DFT results

According to r2SCAN+rVV10, the copper selenide CuSe (space group P-6m2) has a magnetization M of 0.00 μB/atom.

According to r2SCAN+rVV10, the bismuth thorium telluride BiThTe (space group P4/nmm) has a magnetization M of 0.00 μB/atom.

At the r²SCAN level, AuSiBi (space group P213) shows a magnetization M of 0.00 μB/atom.

According to r2SCAN+rVV10, the sodium copper arsenide Na2CuAs (space group Cmcm) has a magnetization M of 0.00 μB/atom.

According to r²SCAN, Rb2GaCrI6 (space group P-1) has a magnetization M of 0.00 μB/atom.

At the r²SCAN level, the lithium palladium arsenide LiPd2As (space group Fm-3m) shows a magnetization M of 0.00 μB/atom.

At the r2SCAN+rVV10 level, the rubidium copper telluride RbCuTe (space group P63/mmc) shows a magnetization M of 0.00 μB/atom.

At the r²SCAN level, Sm6Mn3Sb4O6 (space group Immm) (remark: 4f moments left out) shows a magnetization M of 0.00 μB/atom.

According to r²SCAN, the barium zirconium titanium oxide Ba2ZrTiO6 (space group P4mm) has a magnetization M of 0.00 μB/atom.

According to r²SCAN, the Sr-Nb-Sn compound SrNb3Sn5 (space group P6/mmm) has a magnetization M of 0.00 μB/atom.

According to PBEsol, the Li-Ir-Pt-Ga compound LiIrPtGa (space group F-43m) has a magnetization M of 0.00 μB/atom.

At the r²SCAN level, NaAsS2 (space group C2/c) shows a magnetization M of 0.00 μB/atom.

At the r²SCAN level, the lutetium rhenium boride LuReB4 (space group Cmmm) shows a magnetization M of 0.00 μB/atom.

According to r2SCAN+rVV10, CuGaTe2 (space group P-42c) has a magnetization M of 0.00 μB/atom.

According to r²SCAN, InSbS2 (space group P1) has a magnetization M of 0.00 μB/atom.

According to r2SCAN+rVV10, Ba5Nb4O15 (space group P-3m1) has a magnetization M of 0.00 μB/atom.